With GFN1-xTB (tight binding), we obtain for B2NP (space group R3m) (+1.5% biaxial strain parallel to (0001), zero out-of-plane strain) a softest optical mode frequency at q = 0 (negative if unstable) of 281.9 cm^-1.

With GGA-PBE, we obtain for a free-standing 2D crystal of CdCl2 a softest optical mode frequency at q = 0 (negative if unstable) of 117.5 cm^-1.